DFT results

According to transition-state theory on optB88-vdW//r2SCAN+rVV10, the reaction Ru(acac)2(CO)2 → Ru(acac)(CO)2* + acac* (Ru(acac)2(CO)2 = bis(acetylacetonato)dicarbonylruthenium) on W(110) (clean surface) (supercell area 1.48 nm², p_gas = 10 Pa) (remark: r2SCAN+rVV10 missed its lab check on sticking probabilities; crowded by its periodic images; the saddle covers only part of the step) has a log10(k_rev/s⁻¹) at 250 °C of 12.4.